Computed values

surface reaction AlH(N(CH3)3)(ads) → AlH(ads) + N(CH3)3(ads) on Ir(111) | harmonic transition-state theory on optB88-vdW//rev-vdW-DF2 (remark: the same calculation in rev-vdW-DF2 missed its lab check on barriers; the barrier may be far too high, as the path may not begin at the reactant's lowest pose) | log10 of the reverse reaction rate per site in s⁻¹ at unit coverages and 300 °C 6.7
Al2O3(0001) (α phase, clean surface), N atom (bonded to C and W, and to Al of the surface) of intact adsorbed W(NtBu)2(NMe2)2, surface coverage 0.73 nm⁻² | r²SCAN ΔSCF on r²SCAN+rVV10 geometries (remark: not checked against measurements) | core-level N 1s binding-energy shift (relative to N bonded to C and W in gaseous W(NtBu)2(NMe2)2) 0.77 eV | initial-state part of the N 1s shift (relative to N bonded to C and W in gaseous W(NtBu)2(NMe2)2) 1.61 eV | final-state (screening) part of the N 1s shift (relative to N bonded to C and W in gaseous W(NtBu)2(NMe2)2) -0.84 eV
CaTiO3 (perovskite, 8 f.u.) with H interstitial (×2) and Ca vacancy (×1) defects, minimum-energy configuration among those sampled, fully optimized, P1 symmetry, a ≤ b ≤ c in pseudocubic notation, monodomain, clamped-cell response at 0 K | DFT-PBEsol (remark: the same calculation in r2SCAN+rVV10 missed its lab check; the cell is polar, so this may be a frozen ferroelectric's response; r2SCAN+rVV10 overestimates undoped CaTiO3's permittivity) | Tr(ε_static)/3 98.7 | static dielectric constant along a 92.1 | static κ along the b axis 163 | static dielectric constant along c 41.1
w-AlN with 8.33% B on the cation sublattice, ordered as complete columns parallel to c, unstressed, Al44B4N48 simulation cell, collective (uniform) polarization switching through a layered hexagonal intermediate structure | DFT-r2SCAN (remark: not checked against measurements) | polarization reversal barrier 328.3 meV per formula unit | E_reversed − E_initial (dopants fixed in place) 0.0 meV per formula unit
gas-phase dissociation CuCl(NMe3) → CuCl + NMe3 | PBE0-D3(BJ)//ωB97X-D3(BJ) (remark: not checked against measurements) | energy required to break the bond at T = 0 K 1.85 eV
dissociation of Al(CH3CH(CH2)CH3)(Me-amd)* into Al(Me-amd)* and CH3CH(CH2)CH3* on Al/Ni-terminated NiAl(110), Me-amd: N,N'-dimethylacetamidinate | rev-vdW-DF2 (remark: this method puts whole depositions too far uphill) | reaction energy with each species adsorbed separately 0.69 eV
the reaction CH3I* → CH3* + I* on Mo(321) | optB88-vdW//rev-vdW-DF2 (remark: the same calculation in rev-vdW-DF2 missed its lab check) | barrier height from the adsorbed reactant to the transition state 0.08 eV | transition-state energy relative to the gas-phase reactant -1.23 eV
reaction Ti(N(CH3)2)Cl* → TiCl* + N(CH3)2* on Si-terminated C49-TiSi2(021) (axes a < c < b) | rev-vdW-DF2 (remark: this method puts whole depositions too far uphill) | reaction energy with each species adsorbed separately -0.22 eV
amorphous WO3 surface bearing 4.1 OH groups per square nanometer, a model of the native oxide on W metal, reaction [C4H12NSi]H* + MoO2Cl2 → [C4H12NSi]MoO2Cl* + HCl at a full inhibitor layer of bis(dimethylamino)dimethylsilane (bound by SiMe2(NMe2)2 + 2 H* → SiC4H13N* + C2H7N; 2.0 per nm²), 1.46 nm² surface unit cell, gas-phase pressure of 10 Pa | transition-state theory on optB88-vdW//r²SCAN+rVV10 (remark: not checked against measurements; a product has no bond to the surface, and might desorb; from a constrained structure, not a true saddle; one patch of a glass that a learned potential made; other bonds change too; the reference layer relaxed to a lower form; with estimated vibrations) | base-10 logarithm of the reverse rate coefficient in s⁻¹ at 400 °C 8.5
the gas-phase dissociation SnCl3(OtBu)⁻ → SnCl2(OtBu)⁻ + Cl | ωB97M-V//ωB97X-D3(BJ) (remark: not checked against measurements) | D(0 K) 1.98 eV
V_O near the a-HfO2/a-InGaZnO4 interface, z = 2.7 Å into a-InGaZnO4 (z = 0 at interface 1), bonding neighbors: 1 Ga, 1 In, 1 Zn | DFT-HSE06 (remark: one site in one model; a metastable level; the glass itself may hold the carrier; this method missed its lab check) | +1/0 CTL referenced to the VBM of amorphous InGaZnO4 2.45 eV | thermodynamic transition level (+1/0), energy below the conduction band minimum of amorphous InGaZnO4 0.17 eV | +1/0 CTL referenced to the VBM of amorphous HfO2 2.20 eV | thermodynamic transition level (+1/0), energy below the conduction band minimum of amorphous HfO2 3.35 eV
clean (110) surface of tungsten, MoCl5 adsorbed on a full inhibitor layer of butanethiol (bound by BuSH → C4H9* + S* + ½ H2; 2.7 per nm²), less one molecule per cell,, surface cell area 1.48 nm² | transition-state theory on optB88-vdW//r²SCAN+rVV10 (remark: not checked against measurements; with estimated vibrations) | Arrhenius E_des for intact molecular desorption at 400 °C 5.06 eV | log10 of the molecular desorption rate constant in s⁻¹ at 250 °C -30.1 | log10 of the molecular desorption rate constant in s⁻¹ at 400 °C -19.2 | log10 of the molecular desorption rate constant in s⁻¹ at 550 °C -12.3
amorphous InGaZnO4 (cooled at 270 K/ps), Zn atom (with a share of the trapped electrons; neighbours O at 1.97, 2.26, 2.29 and 2.47 Å; nearest metal In at 2.60 Å; 1.82 Å from the defect) at an O vacancy (charge 0; the missing O was bonded to 2 In, 1 Ga and 1 Zn; nearest metals Zn at 1.8 Å, In at 1.9 Å, In at 2.7 Å, Ga at 3.3 Å and Ga at 3.5 Å) | HSE06 on r²SCAN geometries (remark: such values missed their lab check; a learned potential made the glass; includes a lasting rearrangement of the glass) | zinc-67 quadrupolar coupling C_Q -22.3 MHz | electric-field-gradient (EFG) asymmetry η 0.48
layered hexagonal (held flat) AlN with Zn on 4.17% of the cation sites and Hf on 4.17% of the cation sites, stress-free, one quasi-random Al44Zn2Hf2N48 cell | r²SCAN+rVV10 | effective coordination number around Al 4.6 | mean Al bond length 1.948 angstrom | effective coordination number around Zn 4.7 | mean Zn bond length 2.072 angstrom | effective coordination number around Hf 4.9 | mean Hf bond length 2.072 angstrom
gas-phase dissociative electron attachment e⁻ + Mo(CO)(CNMe) → Mo(CNMe)⁻ + CO, CNMe: methyl isocyanide | ωB97M-V//ωB97X-D3(BJ) (remark: not checked against measurements; a ground state's spin is unsure; spin-contaminated) | thermochemical threshold at 0 K 0.53 eV
cassiterite (SnO2), Li replacing Sn, -3 charge state, 1 × 10²⁰ defects per cm³, excluding scattering by free carriers, isotropic average | HSE06 (partly with r²SCAN force constants) + T-matrix and Boltzmann transport (remark: the same calculation in r2SCAN missed its lab check on dopants that give free carriers; the defect's scattering is probably a little low) | κ_lat at 300 K with the defect modeled as a pure force-constant perturbation 26.7 W m-1 K-1
LaMgSi2 [I4_1/amd], structure optimized with r2SCAN | HSE06 + Boltzmann transport with a constant mean free path (remark: the same calculation in r2SCAN missed its lab check; so anisotropic that a polycrystal's value can lie far from the mean) | ordinary RH at 295 K (H ∥ a, low-field limit, negative if electron-like) -2.86 ×10⁻¹⁰ m³/C | low-field ordinary Hall coeff. (295 K, B ∥ c, n-type negative) -4.20 ×10⁻¹⁰ m³/C | ordinary RH at 295 K (low-field limit, directional average, negative if electron-like) -3.30 ×10⁻¹⁰ m³/C
a 5-atom Rh cluster on bare TaC(100), unreacted with the surface | RPBE (remark: the same calculation in r2SCAN+rVV10 missed its lab check; a larger cell may hold a lower, longer shape) | energy of the heaped or upright form less the flat-lying form 0.03 eV
CdS [P6_3mc], glide on (10-10) with slip vector 1/3[-12-10], slip between atomic layers 2.35 Å apart, 2% in-plane biaxial tension | LDA on r²SCAN geometries (remark: not checked against measurements) | unstable stacking fault energy γ_usf with relaxation only normal to the slip plane 671 mJ/m²
amorphous HfO2 on amorphous SiO2 (model 2), Si atom (bonded to 4 O at 1.60 to 1.62 Å; 4.4 Å into the amorphous SiO2 from the interface) in a stack | r²SCAN ΔSCF on HSE06 geometries (remark: atoms' shifts narrowly missed their lab check; one small model of the interface; the frozen core made Si's shifts 12% too large in test molecules) | Si 2p core-level shift with respect to the mean binding energy in the a-SiO2 interior -0.23 eV
bare Co(0001), reaction MoO2Cl* → MoO2* + Cl* (further dissociation; following MoO2Cl2 → MoO2Cl* + Cl*; the grafted Mo is bonded to four Co of the surface), 0.84 nm² cell | transition-state theory on RPBE//r²SCAN+rVV10 (remark: not checked against measurements) | log10 of the rate coefficient for crossing the barrier, in s⁻¹, at 100 °C 1.6 | log10 of the rate coefficient for crossing the barrier, in s⁻¹, at 200 °C 4.0 | log10 of the rate coefficient for crossing the barrier, in s⁻¹, at 300 °C 5.5 | log10 of the rate coefficient for crossing the barrier, in s⁻¹, at 400 °C 6.5
removal of one hydrogen atom from an isolated HSCH2CH2SH molecule to leave HSCHCH2SH, parent molecule: 1,2-ethanedithiol | B2GP-PLYP-D3(BJ)//ωB97X-D3(BJ) (remark: not checked against measurements) | energy required to break the bond at T = 0 K 3.85 eV
rutile-structured TiO2 with In-for-Ti and Cl-for-O substitutions (2 and 2, respectively, per 8-f.u. supercell), lowest arrangement found, stress-free, space group Imma | r²SCAN+rVV10 (remark: not checked against measurements) | proportion of the valence band edge derived from chlorine states 0.48 | proportion of the valence band edge derived from oxygen states 0.48 | Ti weight at the conduction band minimum (CBM) 0.73 | In weight at the conduction band minimum (CBM) 0.19 | O weight at the conduction band minimum (CBM) 0.08
gaseous WO(OMe), name: methoxooxotungsten | ωB97M-V//ωB97X-D3(BJ) (remark: not checked against measurements; a ground state's spin is unsure) | first adiabatic ionization energy 7.74 eV | adiabatic electron affinity (EA_a) 1.51 eV | first VDE of the corresponding monoanion 1.63 eV
Langmuir–Hinshelwood step Al(CH3)3* + Ti(N(CH3)2)2Cl2* → Al(CH3)3Cl* + Ti(N(CH3)2)2Cl* on the Al-terminated Al3Ti(110) facet | harmonic transition-state theory on RPBE//rev-vdW-DF2 (remark: only an estimate, as no saddle converged) | log10 of the forward rate coefficient in s⁻¹ per surface site at 200 °C, for unit coverages of the reactants 12.9 | log10 of the forward rate coefficient in s⁻¹ per surface site at 300 °C, for unit coverages of the reactants 13.1 | log10 of the forward rate coefficient in s⁻¹ per surface site at 400 °C, for unit coverages of the reactants 13.1 | log10 of the reverse reaction rate per site in s⁻¹ at unit coverages and 300 °C 9.5
In-Ga-Zn oxide (amorphous, 3:1:1 metal atomic ratio), O atom (bonded to 3 In at 2.12 to 2.15 Å), undefected host, quenched structure no. 3 | DFT-r2SCAN (remark: such values missed their lab check; a learned potential made the glass) | C_Q(¹⁷O) 4.65 MHz | electric-field-gradient (EFG) asymmetry η 0.31
amorphous oxide of In and Zn in the atomic ratio 1:3, Zn atom (bonded to 4 O; 3.54 Å from the defect) at interstitial H (charge +1; as a hydroxyl; nearest metals Zn at 2.3 Å, Zn at 2.4 Å, Zn at 2.5 Å, Zn at 2.6 Å and Zn at 2.7 Å) | DFT-r2SCAN (remark: not checked against measurements; a learned potential made the glass; without the cell's charged background, about 0.2 eV higher per unit of positive charge; with the core hole its sign may differ) | initial-state Zn 1s binding energy relative to the average for zinc in the defect-free film 0.19 eV | initial-state Zn 1s core-level binding energy shift relative to the same atom in the defect-free structure 0.01 eV
removal of one chlorine atom from an isolated TaCl3(NH2) molecule to leave TaCl2(NH2) | B2GP-PLYP-D3(BJ)//ωB97X-D3(BJ) (remark: not checked against measurements; a ground state's spin is unsure) | energy required to break the bond at T = 0 K 4.49 eV
silicon nitride wet-etch step in which water, aided by H2SO4, cleaves the Si-N bond of the model cluster Si(NH2)2F-NHSiH3 in aqueous solution, 3 extra explicit H2O, [preassociated etchant] = 1 M, associative mechanism | PBE0-D3(BJ)/SMD//B3LYP-D4 (remark: this method missed its lab check; the change with temperature is unreliable; probably overstates the barrier, as another protonated group would leave first; ωB97M-V's Si-N barriers are far below those from measured etch rates) | base-10 logarithm of the per-bond Eyring rate in s⁻¹ at 80 °C and a pre-associated etchant concentration of 1 mol L⁻¹ 2.6 | base-10 logarithm of the per-bond Eyring rate in s⁻¹ at 160 °C and a pre-associated etchant concentration of 1 mol L⁻¹ 4.5
w-GaN(0001) capacitor (Pd(111) electrodes, shorted, V = 0), 8 cation layers, fcc palladium pseudomorphic to the film, single ferroelectric domain, abrupt junctions | PBEsol with a finer k-mesh on r²SCAN+rVV10 geometries (remark: the same calculation in r2SCAN+rVV10 missed its lab check; includes any change in the interface's bonding) | change in electron barrier height on polarisation reversal (pointing away from the electrode minus towards it) 0.18 eV
gas-phase ligand-exchange reaction Sn(CH3)4 + AlH3 → SnH(CH3)3 + AlH2(CH3) | r²SCAN-D4//ωB97X-D3(BJ) (remark: not checked against measurements) | heat of reaction ΔH at 298 K -23.0 kJ/mol
L1₂-ordered Pt3Ag | RPBE (remark: not checked against measurements) | square of the Drude plasma energy, (ħω_p)² 38.3 eV²